MACE-MPA-0 (machine-learned potential) run on lanthanum palladium germanide (La3Pd2Ge4) (space group #12), -1% [010] uniaxial strain finished: energy relative to the unstrained cell = 0.615 meV/atom, uniaxial stress, positive in tension = -0.819 GPa
SevenNet-l3i5 (machine-learned potential) run on Cs2TaBr4I2 (space group I4/mmm) finished: bulk modulus = 8 GPa
r2SCAN meta-GGA run on La-Pt-Ni compound LaPt2Ni (space group #123) finished: elastic Debye temperature = 246.4 K
r2SCAN meta-GGA run on TiRh7 (space group Fm-3m), +2% biaxial strain in the (110) plane, other dimensions held (remark: doubtful: the k-mesh, or the interpolation on it, may be too coarse) finished: density of states within about 0.2 eV of the Fermi level = 0.910 states/eV per atom
GW (G₀W₀@r2SCAN) run on yttrium niobium oxide (Y3NbO7) (space group #63) finished: calculated smallest direct gap = 4.774 eV
PET-MAD-S 1.6 (machine-learned potential) run on indium aluminum phosphide (In5AlP6) (space group #6) finished: bulk modulus = 67 GPa
rev-vdW-DF2 run on zirconium titanium sulfide (ZrTiS4) (space group #10), under biaxial strain of +3% in the (100) plane finished: calculated band gap = 0.22 eV
GGA-PBEsol run on Pd6AlSb (space group Amm2) (remark: doubtful: it relaxed to a cell whose proportions differ from the given one's by over 8%) finished: density of states within about 0.4 eV of the Fermi level = 0.451 states/eV per atom, energy relative to the P4/mmm order = 2.023 meV/atom